DFT results

otavite (CdCO3) (R-3c); r2SCAN; CBM effective mass: 0.60 mₑ
trigonal Y2CI2 (P-3m1); r2SCAN+rVV10; CBM effective mass: 0.51 mₑ
ilmenite-type ZnSnO3 (R-3); r2SCAN; CBM effective mass: 0.23 mₑ
α-HfNBr; r2SCAN+D4; CBM effective mass: 0.52 mₑ
vacancy-ordered double perovskite Tl2ZrCl6 (Fm-3m); r2SCAN; CBM effective mass: 2.32 mₑ
orthorhombic Rb3AgSn4 (Pmmn); r2SCAN+rVV10; CBM effective mass: 0.46 mₑ
AlSiS (R-3m); r2SCAN; CBM effective mass: 0.58 mₑ
rhombohedral Sr2GaSbO6 (R-3); r2SCAN; CBM effective mass: 0.32 mₑ
BiMnTe2I (P3m1); r2SCAN+rVV10; CBM effective mass: 0.35 mₑ
trigonal In3Se3Br (P3m1); r2SCAN+rVV10; CBM effective mass: 0.17 mₑ
rhombohedral Pb2P2Se6 (R-3); r2SCAN+rVV10; CBM effective mass: 0.36 mₑ
RbH (Cmcm); r2SCAN; CBM effective mass: 0.47 mₑ